Within QSGW, Zn3MoN4 in Pmn21 is found to have a calculated E_gap of 3.84 eV. Within HSE, NaLi5Ga7AlSb2Te12 in P1 is found to have a calculated E_gap of 2.02 eV.